| formula | symmetry | system | theory | E_vac − E_VBM [eV] |
|---|---|---|---|---|
| orthorhombic CaPbH4 | Pmn2_1, #31 | (100) surface plane, 9.0 Å thick | PBE | 3.2 |
| trigonal ordered Mg0.5Zn0.5S0.75Se0.25 | P3m1, #156 | (11-20) surface plane, 7.9 Å thick | PBE0@PBE | 7.2 |